First-principles data

orthorhombic Ba2Rh3Ir2B4 (space group Fmmm), wavelength: 633, thickness: 10 by r²SCAN, for the best-conducting or the mean polarisation → energy of the first plasmon for the polarisation of highest conductivity or averaged over polarisations 13.11 eV
Co2ZnSi (space group Fm-3m) by DFT-r2SCAN → elastic shear modulus 100 GPa, Young's modulus E 260 GPa
hexagonal InTaS2 (space group P6_3/mmc) by r²SCAN+rVV10 → calculated band gap Eg 0.0 eV
tetragonal KNaO (space group P4/nmm) by DFT-r2SCAN → ion-clamped dielectric constant 2.90